Calculated properties

Crystal  System  Theory  Remark  seg. energy w.r.t. mid-film (negative means favorable) [eV per La]
unsupported 6-cation-layer HfO$_2$ (101) slab cleaved from the tetragonal P42/nmc phase  indexed on a 3.6 × 3.6 × 5.2 Å cell, with 2 H2O taken up on each face, doped with 1 La for Hf and 1 interstitial H per 45 Å² cell, dopants in the second cation layer at the face with the lower vacuum level before doping  one-shot HSE06 on r²SCAN+rVV10 orbitals and geometries  the same calculation in r2SCAN+rVV10 missed its lab check; the doped film is only metastable  -0.323
6-cation-layer free-standing (10-10) slab of hexagonal wurtzite AlN (P63mc)  bare 3×2 supercell of 92 Å² with 1 La substituting for Al, dopants in cation layer 2 from the surface  PBEsol on r²SCAN+rVV10 geometries  the same calculation in r2SCAN+rVV10 missed its lab check  -0.720